Simulation summary

MgCaO2 [R-3m] by HSE06@PBE → computed smallest direct gap 6.180 eV
SnW2MoS8 [P3m1, No. 156], -3% uniaxial deformation along [11-20] by GFN1-xTB (tight binding) (remark: doubtful: it relaxed to a cell whose proportions differ from the given one's by over 8%) → computed smallest direct gap 0.883 eV
ordered Cd0.625Hg0.375Te [Pm, No. 6], -3% (010) biaxial strain by DFT (LDA) (remark: doubtful: the gap is so narrow that the bands may be crossed or inverted) → computed smallest direct gap 0.083 eV
ordered GaTe0.25Se0.75 [P3m1, No. 156], -0.75% uniaxial deformation along [1-100] by PBEsol+D3(BJ) → computed smallest direct gap 0.404 eV